DFT results

ZnY$_{2}$Te [Cmcm, #63]
functional: optB86b-vdW
theoretical density: 5.91 g/cm3
ΔE vs. competing phases: 21 meV atom⁻¹
electronic density of states at the Fermi level N(E$_{F}$): 0.85 per eV per atom